Calculated properties

* Si(111), with one H on each top Si atom, etch step (*Si)Si(OH)3 + HCl(g) → *SiH + SiCl(OH)3(g) (HCl breaking the last Si-Si back bond), 1.15 nm² cell: HSE06-D3(BJ)//r2SCAN+rVV10 (remark: its k-points omit Γ, so the gap may be too wide) theoretical gap of the thin slab with its surface states (before the step) 1.85 eV, highest occupied level of the slab (before the step, relative to vacuum) -5.28 eV, lowest unoccupied level of the slab (before the step, relative to vacuum) -3.43 eV, theoretical gap of the thin slab with its surface states (at the transition state) 1.86 eV, theoretical gap of the thin slab with its surface states (after the step, with any gaseous product gone) 1.85 eV, highest occupied level of the slab (after the step, with any gaseous product gone, relative to vacuum) -5.27 eV
* a-In–Ga–Zn–O with cation ratio In:Ga:Zn = 5:1:6, O atom (neighbours Zn at 1.94 Å (which has 4 O), In at 2.05 Å (3 O), In at 2.11 Å (5 O); 3.86 Å from the defect) at an O vacancy (charge +1; the missing O was bonded to 1 In and 3 Zn; nearest metals In at 2.0 Å, Zn at 2.4 Å, Zn at 2.5 Å, Zn at 2.7 Å and Zn at 3.7 Å): HSE06 on r2SCAN geometries (remark: not checked against measurements; a learned potential made the glass; this form is never the stable one in HSE06) isotropic ¹⁷O hyperfine coupling -30.0 MHz, principal ¹⁷O hyperfine value (smallest in size) -19.6 MHz, principal ¹⁷O hyperfine value (middle in size) -20.2 MHz, principal ¹⁷O hyperfine value (largest in size) -50.2 MHz
* formation of Mo(NH2)(CO)* and CO* from Mo(NH2)(CO)2* on the Mo/N-terminated (001) facet of β-phase Mo2N: RPBE//rev-vdW-DF2 (remark: the surface itself rearranges) activation barrier from the adsorbed reactant 1.33 eV
* gas-phase dissociative electron attachment e⁻ + WO2(OMe) → WO(OMe)⁻ + O: ωB97M-V//ωB97X-D3(BJ) (remark: not checked against measurements; a ground state's spin is unsure) thermochemical threshold energy at 0 K 5.62 eV
* clean (110)-oriented RuAl surface, surface Ru atom (bonded to 6 Al and 4 Ru, and to N of the adsorbate; 0.2 Å above the adsorbate-free surface's top heavy atom; one of 2 alike) beside intact adsorbed Zr(NMe2)4, at a coverage of 1.00/nm²: r2SCAN ΔSCF on r2SCAN+rVV10 geometries (remark: its lab check passed, but had no case like this; its calibration, in a metal, may not carry over) core-level Ru 3d5/2 binding energy (from the Fermi level, calibrated to one measured line) 278.99 eV
* the transition state of the gas-phase ligand exchange MoO2Br2 + Si2H6 → MoH(O)2Br + SiH3SiH2Br, singlet path: ωB97X-D3(BJ) magnitude of the imaginary frequency 208 cm-1, Mo-Si distance (additional bond between the two reactants) 3.20 Å, Mo-Si Mayer bond order (additional bond between the two reactants) 0.20, total Hirshfeld charge on the first reactant's atoms -0.05 e
* LuNiSn (Pnma, #62), relaxed using the r2SCAN functional, b the shortest axis and c the longest: DFT-PBEsol mean Fermi velocity 4.83 ×10⁵ m/s
* am-InGaZnO4, O atom (bonded to 2 In, 1 Ga and 1 Zn; 2.96 Å from the defect) at interstitial H (charge -1; as a hydroxyl; nearest metals Ga at 2.4 Å, Ga at 2.5 Å, Zn at 2.8 Å, Ga at 2.9 Å and Ga at 3.1 Å): DFT-r2SCAN (remark: such values missed their lab check; a learned potential made the glass; metals trap two of the electrons, and in HSE06 such forms are almost never as stable as charge +1) quadrupole coupling C_Q of ¹⁷O -3.34 MHz, field-gradient asymmetry η 0.25
* Ca3Au4 (R-3, #148), crystal structure from r2SCAN: LAK + Boltzmann transport with a constant mean free path (remark: not checked against measurements) transverse orbital magnetoresistance Δρ/ρ (averaged over three axes, with field times mean free path at 100 T nm) 3.9 %, transverse orbital magnetoresistance Δρ/ρ (averaged over three axes, with field times mean free path at 1000 T nm) 85 %, longitudinal orbital magnetoresistance Δρ/ρ (averaged over three axes, with field times mean free path at 100 T nm) 2.2 %, longitudinal orbital magnetoresistance Δρ/ρ (averaged over three axes, with field times mean free path at 1000 T nm) 36 %
* gaseous Zr(MeCp)(OMe), name: methoxo(methylcyclopentadienyl)zirconium: ωB97M-V//ωB97X-D3(BJ) Zr 5s share of the orbital emptied by vertical ionization 51 %, Zr 4d share of the orbital emptied by vertical ionization 44 %, root-mean-square radius of the orbital emptied by vertical ionization 1.9 Å
* α-cristobalite SiO2(101) with 4.9 Si-CH3 per nm², surface Si atom (bonded to 3 O, and to F of the adsorbate; 2.3 Å below the adsorbate-free surface's top heavy atom) beside reacted WF6 (split into CH3F5W (with CH3 from the slab, with no bond to the surface) and F (on Si)), coverage 0.61 per nm²: HSE06 ΔSCF on r2SCAN+rVV10 geometries (remark: its lab check passed, but had no case like this; other products may be lower) core-level Si 2p3/2 binding energy (from the vacuum level of the adsorbate-free surface, calibrated to one measured line) 108.19 eV, core-level Si 2p3/2 binding-energy shift (relative to the substrate's own line) 0.73 eV
* gaseous (diethylamino)trimethylsilane (SiMe3(NEt2)), N atom (bonded to 2 C and Si), molecule in vacuo: r2SCAN on r2SCAN+rVV10 geometries Bader charge of N (ground state) -1.56 e, Bader charge of N (with the core hole, counting its charge) -1.33 e
* TiCl3(a) → TiCl2(a) + Cl(a) on Si-terminated C54-TiSi2(111) with 13.2 atoms/nm² of predeposited Si, supercell area of 1.36 nm²: harmonic transition-state theory on rev-vdW-DF2 (remark: this method missed its lab check on clean surfaces' barriers; the surface itself rearranges; an adsorbed state may be short-lived; the search may have missed a lower arrangement of the layer) log10 of the backward rate constant in s⁻¹ (300 °C, per site at unit coverages) 5.0
* polar orthorhombic (Pca21) ZrO2 with Ti on 6.25% of the cation sites, (001) film at -2% biaxial strain, one quasi-random Zr30Ti2O64 cell, uniform polarization reversal with oxygen crossing the cation planes, through Pbcm: r2SCAN+rVV10 volume per cation site (at the transition state) 32.39 Å³, theoretical band gap (at the transition state) 3.54 eV
* otherwise hydrogen-covered silicon (001)-(2×1) surface, reaction Br* + H* → HBr(g) (recombinative desorption) at the two atoms of one dimer (Ge-Br and Ge-H), 2.36 nm² supercell: transition-state theory on HSE06-D3(BJ)//r2SCAN+rVV10 (remark: r2SCAN+rVV10 missed its lab check on barriers; the products lie above the transition state; the saddle may be that of another motion) log10 of the rate constant of crossing the barrier in s⁻¹ (400 °C) -0.8, log10 of the rate constant of crossing the barrier in s⁻¹ (600 °C) 2.7, log10 of the rate constant of crossing the barrier in s⁻¹ (800 °C) 4.9, log10 of the rate constant of crossing the barrier in s⁻¹ (1000 °C) 6.3
* reaction Ni(Cp)* → Ni* + (Cp)* on Ni-terminated δ-Ni2Si(100) (axes b < a < c): optB88-vdW//rev-vdW-DF2 (remark: the same calculation in rev-vdW-DF2 missed its lab check; the saddle has no imaginary mode on a rigid slab) activation barrier from the adsorbed reactant 0.58 eV
* a-In–Ga–Zn–O with cation ratio In:Ga:Zn = 3:1:2, O atom (neighbours Ga at 1.87 Å (which has 4 O), Zn at 1.98 Å (4 O), Zn at 1.99 Å (4 O), In at 2.54 Å (4 O); 3.35 Å from the defect) at an O vacancy (charge 0; the missing O was bonded to 2 In and 1 Ga; nearest metals Ga at 1.5 Å, In at 1.8 Å, In at 2.5 Å, Ga at 3.4 Å and Zn at 3.5 Å): r2SCAN with a full core hole (remark: such values missed their lab check; a learned potential made the glass) shift of the onset of the O K-edge absorption (relative to the same atom without the defect) -0.53 eV, shift of the centroid of the O K-edge absorption (relative to the same atom without the defect) 0.10 eV
* RhCl(CO)2* → RhCl(CO)* + CO* on Rh(211): optB88-vdW//rev-vdW-DF2 (remark: this method puts whole depositions too far uphill) reaction energy (each species adsorbed separately) -0.50 eV
* H2F3⁻-mediated Si–O bond scission in the SiO2 model cluster Si(OSiH3)3-OH in water, 3 additional explicit water molecules, 1 M etchant, associative pathway, not the lowest path found: LC-ωPBE-D3(BJ)/SMD//B3LYP-D4 (remark: this method missed its lab check) Gibbs energy barrier at 25 °C (largest rise from the reactants or any minimum reached first) 60.2 kJ/mol
* PtAg3 (Pm-3m, #221): DFT-PBEsol (remark: not checked against measurements) electron-phonon coupling constant λ 0.133, transport electron-phonon coupling constant λ_tr 0.126, logarithmic average phonon energy ω_log 11.8 meV
* I-doped ZnO (P63mc, 6.25% of O sites substituted, 2.6×10²¹ cm⁻³), periodically doped with neutral impurities, r2SCAN cell parameters from before doping, excluding SOC: HSE06 on r2SCAN geometries (remark: not checked against measurements) Fermi level above the conduction band edge (undoped host with as many electrons in jellium) 1.854 eV
* amorphous gallium zinc oxide with an atomic Ga:Zn ratio of 1:1, Ga atom (neighbours O at 1.83, 1.85, 1.86 and 1.92 Å; nearest metal Zn at 2.93 Å; 6.03 Å from the defect) at an O vacancy holding one H (charge 0; as H on metal; the missing O was bonded to 3 Ga; nearest metals Ga at 1.8 Å, Ga at 1.9 Å, Ga at 2.3 Å, Zn at 3.1 Å and Zn at 3.2 Å): DFT-r2SCAN (remark: a learned potential made the glass; this form is never the stable one in HSE06) net s spin on the atom (in its PAW sphere) -0.001 electrons, net p spin on the atom (in its PAW sphere) -0.002 electrons, net d spin on the atom (in its PAW sphere) 0.000 electrons
* w-AlN:In with In at 50% of cation sites, zero external stress, single Al24In24N48 SQS cell, lowest-lying free (unconstrained) switching path found, 48-f.u. cell: DFT-PBEsol (remark: not checked against measurements) switching barrier 90.8 meV per formula unit
* amorphous In2O3, In atom (bonded to 5 O; to 6 O without the defect; 3.44 Å from the defect) at interstitial H (charge +1; as a hydroxyl; nearest metals In at 2.4 Å, In at 2.4 Å, In at 2.8 Å, In at 2.9 Å and In at 3.3 Å): HSE06 on r2SCAN geometries (remark: such values missed their lab check, which had only other elements; a learned potential made the glass) quadrupole coupling C_Q of ¹¹⁵In 380 MHz
* gaseous Zr(tBu)Cl3, name: (tert-butyl)trichlorozirconium: ωB97M-V without VV10//ωB97X-D3(BJ) (remark: not checked against measurements) mean static electronic polarizability 20.0 Å³
* ruthenium cluster (n = 2) on a graphene support, before reaction with the surface: r2SCAN+rVV10 (remark: this method missed its lab check) energy of the heaped or upright form less the flat-lying form 0.25 eV
* the reaction MoH2(EtCp)2(g) + 7 N2H4(g) → Mo(s) + 14 HCN(g) + 17 H2(g): RPBE//rev-vdW-DF2 (remark: this method missed its lab check, putting depositions too far uphill) electronic reaction energy 14.58 eV, reaction free energy with each gas at 1 bar (200 °C) -5.37 eV, reaction free energy with each gas at 1 bar (300 °C) -8.59 eV, reaction free energy with each gas at 1 bar (400 °C) -11.86 eV
* the gas-phase dissociative ionization e⁻ + Ga(CH2Ph)Cl2 → Ga(CH2Ph)Cl⁺ + Cl + 2 e⁻: B2GP-PLYP-D3(BJ)//ωB97X-D3(BJ) (remark: not checked against measurements) thermochemical threshold energy at 0 K 10.99 eV
* SiC (P63mc), Sc on Si's site at the quadruple Shockley stacking fault (4,4) on (0001), 4H polytype, Zhdanov numbers counted towards the Si face, charge -1, relative to its cubic site in the bulk on the polar fault's lower-energy side: HSE06 on r2SCAN geometries (VASP) (remark: not checked against measurements; uncertain by about 0.01 eV from the potential step across the fault) site energy (0.9 Å from the fault's middle towards the anion face, in hexagonal stacking) 0.370 eV, site energy (1.6 Å from the fault's middle towards the cation face, in cubic stacking) 0.149 eV
* suspended 18-cation-layer-thick TiO2 membrane cut parallel to the (110) plane of anatase (I41/amd), unpassivated: r2SCAN+rVV10 (remark: not checked against measurements) mean bond length in cation layer 1 (counted from the surface, mean of both faces) 1.812 Å, mean bond length in cation layer 2 (counted from the surface, mean of both faces) 1.958 Å, mean bond length in cation layer 3 (counted from the surface, mean of both faces) 1.930 Å, mean bond length in cation layer 4 (counted from the surface, mean of both faces) 1.951 Å, mean bond length in cation layer 5 (counted from the surface, mean of both faces) 1.941 Å, mean bond length in cation layer 6 (counted from the surface, mean of both faces) 1.947 Å
* aqueous cleavage of the Si-O bond of Si(CH2NH2)(OH)2-OSiH3 (a cluster model of a low-k film or a silane's monolayer) by HF, associative pathway, 3 additional explicit waters, etchant concentration 1 mol/L: ωB97M-V/SMD//B3LYP-D4 (remark: this method missed its lab check; the change with temperature is unreliable) Gibbs energy barrier at 80 °C (largest rise from the reactants or any minimum reached first) 48.7 kJ/mol, log10 of the Eyring rate per bond in s⁻¹ (80 °C, 1 mol/L of etchant) 5.7
* wolfram (Im-3m, #229), Mo solute: DFT-r2SCAN (remark: this method missed its lab check on differences between solutes) equilibrium activation energy of diffusion by vacancies, from its most stable site 5.46 eV